First-principles data

At the r2SCAN meta-GGA level, the Ga–O complex (GaAs–OAs) in AsGa (charge -1, atom: As with 4 Ga at 2.43 to 2.48 Å, 3.9 Å from the defect) shows a ground-state q_Bader(As) of -0.67 e and an As Bader charge variation ΔQ with respect to the perfect lattice of 0.00 e.
According to r2SCAN meta-GGA, Be substituting for Ga (BeGa) in CuAu-I ordered As2GaIn (-1 charge state, (001) monolayer superlattice of In and Ga planes approximating the largely random alloy) has an average partial charge from Bader analysis of 4 arsenic atoms 2.3 Å away from the defect center of -0.93 e, an average partial charge from Bader analysis of 4 gallium atoms 4.1 Å away from the defect center of 0.68 e and an average partial charge from Bader analysis of 8 indium atoms 4.1 Å away from the defect center of 0.70 e.